formula & symmetry & functional & result \\
\hline
Sr$_2$BiAlO$_6$ & I4/m & r²SCAN & ⟨q$_{Bader}$⟩(Sr) 1.62 e; ⟨q$_{Bader}$⟩(Bi) 2.63 e; ⟨q$_{Bader}$⟩(Al) 2.60 e; ⟨q$_{Bader}$⟩(O) -1.41 e \\
CaIrO$_3$ & R-3c & r²SCAN & ⟨q$_{Bader}$⟩(Ca) 1.61 e; ⟨q$_{Bader}$⟩(Ir) 1.74 e; ⟨q$_{Bader}$⟩(O) -1.12 e \\
Ni$_2$AgZn$_9$ & P4/mmm & r²SCAN & ⟨q$_{Bader}$⟩(Ni) -0.29 e; ⟨q$_{Bader}$⟩(Ag) -0.37 e; ⟨q$_{Bader}$⟩(Zn) 0.11 e \\
MgNiAl4O8 & R3m & r²SCAN+U & ⟨q$_{Bader}$⟩(Mg) 1.74 e; ⟨q$_{Bader}$⟩(Ni) 1.29 e; ⟨q$_{Bader}$⟩(Al) 2.58 e; ⟨q$_{Bader}$⟩(O) -1.67 e \\
LaMgZnIn2 & I-4m2 & r²SCAN & ⟨q$_{Bader}$⟩(La) 1.43 e; ⟨q$_{Bader}$⟩(Mg) 1.45 e; ⟨q$_{Bader}$⟩(Zn) -0.40 e; ⟨q$_{Bader}$⟩(In) -1.24 e \\
Sr$_2$Cu$_3$ZnSb$_4$ & P-4m2 & r²SCAN & ⟨q$_{Bader}$⟩(Sr) 1.43 e; ⟨q$_{Bader}$⟩(Cu) -0.13 e; ⟨q$_{Bader}$⟩(Zn) 0.24 e; ⟨q$_{Bader}$⟩(Sb) -0.68 e \\
DyFeB$_4$ & Pbam & r²SCAN & ⟨q$_{Bader}$⟩(Dy) 1.68 e; ⟨q$_{Bader}$⟩(Fe) 0.48 e; ⟨q$_{Bader}$⟩(B) -0.54 e \\
monoclinic Rb2CaPaSe4 & P2/m, No. 10 & r²SCAN+rVV10 & ⟨q$_{Bader}$⟩(Rb) 0.79 e; ⟨q$_{Bader}$⟩(Ca) 1.50 e; ⟨q$_{Bader}$⟩(Pa) 2.12 e; ⟨q$_{Bader}$⟩(Se) -1.30 e \\
Sr$_5$Pd$_2$Bi$_5$ & C2/m & r²SCAN+rVV10 & ⟨q$_{Bader}$⟩(Sr) 1.38 e; ⟨q$_{Bader}$⟩(Pd) -0.83 e; ⟨q$_{Bader}$⟩(Bi) -1.05 e \\
Hf$_8$Ni$_{21}$ & P-1 & r²SCAN & ⟨q$_{Bader}$⟩(Hf) 1.61 e; ⟨q$_{Bader}$⟩(Ni) -0.61 e \\
C$_7$H$_4$CuNS$_2$ & I-4 & r²SCAN+rVV10 & ⟨q$_{Bader}$⟩(N) -1.31 e; ⟨q$_{Bader}$⟩(H) 0.07 e; ⟨q$_{Bader}$⟩(Cu) 0.52 e; ⟨q$_{Bader}$⟩(C) 0.06 e; ⟨q$_{Bader}$⟩(S) 0.04 e \\
Ca$_2$PtAu$_2$ & C2/m & r²SCAN & ⟨q$_{Bader}$⟩(Ca) 1.43 e; ⟨q$_{Bader}$⟩(Pt) -1.04 e; ⟨q$_{Bader}$⟩(Au) -0.91 e \\
Na$_2$Bi(CO$_3$)(PO$_4$) & P2$_1$/m & r²SCAN & ⟨q$_{Bader}$⟩(Na) 0.90 e; ⟨q$_{Bader}$⟩(Bi) 2.03 e; ⟨q$_{Bader}$⟩(C) 2.35 e; ⟨q$_{Bader}$⟩(P) 3.85 e; ⟨q$_{Bader}$⟩(O) -1.43 e \\
fcc Li & - & r²SCAN & ⟨q$_{Bader}$⟩(Li) 0.83 e \\
LaAu$_2$In$_4$ & Pnma & r²SCAN & ⟨q$_{Bader}$⟩(La) 1.44 e; ⟨q$_{Bader}$⟩(Au) -1.23 e; ⟨q$_{Bader}$⟩(In) 0.25 e \\
Zr$_3$Al$_5$ & Cmcm & r²SCAN & ⟨q$_{Bader}$⟩(Zr) 1.05 e; ⟨q$_{Bader}$⟩(Al) -0.63 e \\
NdHO & P4/nmm & r²SCAN & ⟨q$_{Bader}$⟩(Nd) 2.10 e; ⟨q$_{Bader}$⟩(O) -1.42 e; ⟨q$_{Bader}$⟩(H) -0.69 e \\
CsRbAu$_2$Hg$_2$ & P-3m1 & r²SCAN & ⟨q$_{Bader}$⟩(Cs) 0.74 e; ⟨q$_{Bader}$⟩(Rb) 0.76 e; ⟨q$_{Bader}$⟩(Au) -0.62 e; ⟨q$_{Bader}$⟩(Hg) -0.13 e \\
Zr$_2$Ni$_{14}$Si$_3$ & R-3m & r²SCAN & ⟨q$_{Bader}$⟩(Zr) 1.80 e; ⟨q$_{Bader}$⟩(Ni) -0.34 e; ⟨q$_{Bader}$⟩(Si) 0.39 e \\
monoclinic Na2UTe2O10 & C2/m, No. 12 & r²SCAN & ⟨q$_{Bader}$⟩(Na) 0.91 e; ⟨q$_{Bader}$⟩(U) 3.06 e; ⟨q$_{Bader}$⟩(Te) 3.40 e; ⟨q$_{Bader}$⟩(O) -1.17 e \\
RbReCl$_4$ & Cmcm & r²SCAN+rVV10 & ⟨q$_{Bader}$⟩(Rb) 0.88 e; ⟨q$_{Bader}$⟩(Re) 1.34 e; ⟨q$_{Bader}$⟩(Cl) -0.55 e \\
LaRu2Ga2 & I4/mmm & r²SCAN & ⟨q$_{Bader}$⟩(La) 1.56 e; ⟨q$_{Bader}$⟩(Ru) -0.89 e; ⟨q$_{Bader}$⟩(Ga) 0.11 e \\
Ba2MgSbO6 & Fm-3m & r²SCAN & ⟨q$_{Bader}$⟩(Ba) 1.59 e; ⟨q$_{Bader}$⟩(Mg) 1.77 e; ⟨q$_{Bader}$⟩(Sb) 3.04 e; ⟨q$_{Bader}$⟩(O) -1.33 e \\
CaMn2Sb2 & P-3m1 & r²SCAN+rVV10 & ⟨q$_{Bader}$⟩(Ca) 1.43 e; ⟨q$_{Bader}$⟩(Mn) 0.73 e; ⟨q$_{Bader}$⟩(Sb) -1.45 e \\